First-principles data

| Formula | Space group | System | Functional | Remark | Result |
|---|---|---|---|---|---|
| Hf4BC3 | Pm-3m | - | revTPSS | - | density of states within about 0.2 eV of the Fermi level 0.255 states/eV per atom |
| HfAg8 | I4/mmm, no. 139 | - | SevenNet-0 (machine-learned potential) | - | elastic constant C44 28.10 GPa; Poisson's ratio (Hill average) 0.398; longitudinal speed of sound in a polycrystal 3.371 km/s; transverse speed of sound in a polycrystal 1.386 km/s; elastic Debye temperature 177.3 K |
| Sr2ZrTiO6 | Fm-3m, no. 225 | - | r2SCAN | - | formation energy -3.50 eV per atom |
| Ti2SiMoC4 | P3m1, no. 156 | -1% equibiaxial strain in (0001) | PBEsol | - | volume 12.0 Å³ per atom |
| Mg2Ni2Si3 | C2/m | at 8 GPa | SCAN | - | density of states within about 0.2 eV of the Fermi level 0.268 states/eV per atom |
| Zr5Tl | Cmmm | +1.6% biaxial strain in the (010) plane | PBEsol | - | volume 22.1 Å³ per atom |
| AlGa2 | I4/mmm, no. 139 | - | HSE06 | - | volume 17.6 Å³ per atom |
| NaS | Cmce, no. 64 | shear strain of +2.25% between the [100] and [010] directions | PET-OMAD-S (machine-learned potential) | doubtful: it relaxed to a cell whose proportions differ from the given one's by over 8% | energy relative to the unstrained cell 0.535 meV/atom; shear stress 0.350 GPa |
| Li4IrO4 | I4/m, no. 87 | - | r2SCAN | not the ground state; doubtful: two programs disagree under PBEsol | lattice constant c 3.595 Å |
| V4Mn | I4/m, no. 87 | - | PBEsol | - | calculated band gap 0.00 eV |
| VCdBr4 | C2/m, no. 12 | magnetic configuration: parallel | rVV10 | - | magnetic moment 0.50 μB per atom |
| Cu2CdPbSeS3 | P1, no. 1 | - | SevenNet-l3i5 (machine-learned potential) | - | formation energy -0.33 eV per atom |
| V6MnCo | Cmmm | at 10 GPa | r2SCAN | - | density of states within about 0.4 eV of the Fermi level 0.785 states/eV per atom |
| TiTa4Cr5 | P4/mmm, no. 123 | - | r2SCAN | - | bulk modulus 216 GPa |
| Nb5Ag2 | I4/mmm, no. 139 | (110) plane strained biaxially by +2.4%, remaining dimensions unchanged | PBEsol | - | density of states within about 0.2 eV of the Fermi level 0.900 states/eV per atom; energy relative to the unstrained cell 19.61 meV/atom; mean in-plane stress, positive in tension 7.640 GPa |
| Au6Pd2Sn3Sb | Pmm2, no. 25 | - | LDA | - | calculated band gap 0.00 eV |
| Ge3PbC6 | R3m | - | rev-vdW-DF2 | - | calculated band gap 0.00 eV |
| rhombohedral PbZrO3 | R3c, no. 161 | - | HSE06+BSE | - | median energy of the optical transitions 6.157 eV |
| Cd6SSe4Te | Cm, no. 8 | under an applied pressure of 4.5 GPa | r2SCAN | - | density of states within about 0.4 eV of the Fermi level 0.143 states/eV per atom |
| ScAgCu2F8 | I-4 | - | HSE06 | - | magnetic moment 0.17 μB per atom |
| RbCuMnTe2 | I-4m2, no. 119 | +2.4% strain applied along the [001] axis | PBEsol | - | volume 27.9 Å³ per atom |
| BaSn2Te3 | P-3m1, no. 164 | ordered, space group P3m1, 17% unlike pairs | HSE06 | - | calculated band gap 0.79 eV |
| Sc4CSeS2 | P-1, no. 2 | -2.4% equibiaxial strain in (001) | PBEsol | - | density of states within about 0.4 eV of the Fermi level 0.304 states/eV per atom; energy relative to the unstrained cell 13.49 meV/atom; mean in-plane stress, positive in tension -5.624 GPa |
| LiFeSe2 | R-3m, no. 166 | - | SevenNet-0 (machine-learned potential) | - | volume 17.7 Å³ per atom |